Simulation summary

With DFT-r2SCAN, we obtain for Mg2PdCuGa4 (Amm2) an E_form of -0.34 eV per atom.

Calculations on Sc6C2NS2 (C2/m) with DFT-r2SCAN yield a worst-axis resistivity scaling figure of merit ρ0 × λ of 37.1 ×10⁻¹⁶ Ω m².

With r2SCAN+rVV10, we obtain for La4PtAsS2 (P2/m) a mean Bader basin volume V_Bader of La of 22.5 Å³, a mean Bader basin volume V_Bader of Pt of 34.1 Å³, a mean Bader basin volume V_Bader of As of 33.7 Å³ and a mean Bader basin volume V_Bader of S of 29.1 Å³.

With DFT-r2SCAN, we obtain for FeNi2Zn (Pmmm) a real dielectric function ε1(633 nm) of -4.9 and an imaginary part of the dielectric function at 633 nm of 20.

With DFT-HSE06, we obtain for Sr2Ru3O10 (P-1) a computed smallest direct gap of 1.63 eV.

With r2SCAN+rVV10, we obtain for K3Pb2CeSe6 (C2/m) a Drude plasma energy ħΩ_p of 1.56 eV, an RMS Fermi velocity of 2.14 ×10⁵ m/s, a bulk resistivity × electron mean free path of 46.2 ×10⁻¹⁶ Ω m², an ωp,min of 0.16 eV, a maximum plasma frequency of 1.91 eV and a resistivity scaling figure of merit ρλ for the best axis of 30.8 ×10⁻¹⁶ Ω m².

Calculations on LaSi3 (P6_3/mmc) with DFT-r2SCAN yield a La 5d partial density of states at the Fermi level per eV per La atom of 0.33, a La 4f partial density of states at the Fermi level per eV per La atom of 0.15 and a Si 3p partial density of states at the Fermi level per eV per Si atom of 0.21.

Calculations on Sc6Fe2Ge (Immm) with DFT-r2SCAN yield an atomic volume of 20.0 Å3/atom.

Calculations on ScTaFeRu (P4mm) with DFT-r2SCAN yield a worst-axis resistivity scaling figure of merit ρ0 × λ of 30.5 ×10⁻¹⁶ Ω m².

Calculations on Sr3CaRu2O9 (P21/c) with DFT-r2SCAN yield a magnetic moment of 0.00 μ_B/atom.

With r2SCAN+rVV10, we obtain for RhGeS3 (C2/m) an in-plane conduction-band effective mass of 0.39 m_e, an electron DOS effective mass of 0.88 m_e, an effective density of states for electrons at T = 300 K of 2.1e+19 per cm³, a ΔE to next CB of 0.81 eV, a hole mass of 0.48 m_e and an in-plane hole effective mass m*h,∥ of 0.36 m_e.

With DFT-r2SCAN, we obtain for Na3ScU2N6 (C2/m) a number of electrons in occupied 2p states per N atom of 3.9 and a DOS-weighted average of E − E_VBM over occupied N 2p states of -1.95 eV.

With DFT-r2SCAN, we obtain for Pu5Os3 (I4/mcm) an interband ε2 averaged over 800–2500 nm of 59.

Calculations on Zr2Ru6B (Fm-3m) with DFT-r2SCAN yield a bulk modulus K of 250 GPa.

Calculations on Sr3Ac2N4 (C2/m) with DFT-r2SCAN yield a L* value of 61, an a* of -8, a CIELAB b* of 2 and a CIE 1976 a,b chroma of 8.

With DFT-r2SCAN, we obtain for LaZn2Al4 (Cmmm) an E_form of -0.30 eV per atom.

Calculations on C12H10BiCl3N2 (P-1) with r2SCAN+rVV10 yield a Vzz(Bi) of 13.0 ×10²¹ V/m², an asymmetry parameter of the electric field gradient at Bi of 0.10, a magnitude of CQ(Bi) of 132 MHz and a position of the highest-frequency peak in the bismuth NQR spectrum of 22.0 MHz.

Calculations on ScCu4Au (F-43m) with DFT-r2SCAN yield a Sc 3d partial density of states at the Fermi level per eV per Sc atom of 1.00, a Cu 3d partial density of states at the Fermi level per eV per Cu atom of 0.18 and an Au 5d partial density of states at the Fermi level per eV per Au atom of 0.038.

Calculations on Ba6Zn5Ga (Cmmm) with DFT-r2SCAN yield a real dielectric function ε1(633 nm) of -6.1 and an imaginary part of the dielectric function at 633 nm of 14.

With DFT-r2SCAN, we obtain for Rb3ZrF8 (I-42m) a saturation magnetic polarisation Js of 0.054 T and an electron spin polarisation at εF of -100 %.

With DFT-r2SCAN, we obtain for La4Cu3Si (Pmm2) a La 5d partial density of states at the Fermi level per eV per La atom of 1.11, a La 4f partial density of states at the Fermi level per eV per La atom of 0.11, a Cu 3d partial density of states at the Fermi level per eV per Cu atom of 0.079 and a Si 3p partial density of states at the Fermi level per eV per Si atom of 0.37.

With r2SCAN+rVV10, we obtain for BaAg2SiSe2S2 (C2) an elastic stiffness C46 of -0.5 GPa.

With DFT-r2SCAN, we obtain for Ag3Au8Zn2 (Cmmm) an Ag 4d partial density of states at the Fermi level per eV per Ag atom of 0.035, an Au 5d partial density of states at the Fermi level per eV per Au atom of 0.050 and a Zn 3d partial density of states at the Fermi level per eV per Zn atom of 0.005.

With r2SCAN+rVV10, we obtain for BiNi2Te2 (P6_3/mmc) an atomic volume of 21.8 Å3/atom.